## stannite-type CZGeSe, ε_biax = +2% in the (001) plane, all other strains zero
HSE06 hybrid DFT results
theoretical band gap: 0.77 eV
experiment: unstrained Cu2ZnGeSe4 (phase not stated): band gap = 1.57 eV (300 K, direct, average or recommended value)

## Ge3S5Te in P31m, no. 157
r2SCAN+rVV10 results
theoretical band gap: 0.38 eV

## MnNiCu in I4mm, no. 107
AM05+SOC results
theoretical band gap: 0.00 eV

## magnesium aluminium oxide spinel
rSCAN results
theoretical band gap: 6.19 eV